When a surface Rh atom (bonded to 9 Rh, and to C of the adsorbate; 0.2 Å above the adsorbate-free surface's top heavy atom) beside intact adsorbed acetylacetone (enol) on Rh(111) (clean surface) (adsorbed at a surface density of 1.01 × 10¹⁴ per cm²) is calculated with r2SCAN+rVV10, the smallest bonded Rh–Rh distance is 2.66 angstrom, the Rh-Rh bond length (max) is 2.79 angstrom and the d(Rh–C_ads) is 2.16 angstrom.